Calculated properties

Task: estimate the HSE06 on r2SCAN+rVV10 geometries result for the (101̄0)-oriented 180° wall in LiNbO₃ (R3c) (X DW, -3% biaxial strain ⊥ P_s) (remark: not checked against measurements; the cell's two walls differ).
Answer: barrier to domain-wall propagation by one step, whole wall moving together 32.2 mJ/m²